DFT results

1. Li2PdAl (#216): r²SCAN net spin moment 0.00 μ_B/atom
2. MnRu4Ga3 (#139): r²SCAN net spin moment 0.00 μ_B/atom
3. Ca4Mn2O7 (#64): r²SCAN net spin moment 0.00 μ_B/atom
4. InRuO4 (#13): r²SCAN net spin moment 0.00 μ_B/atom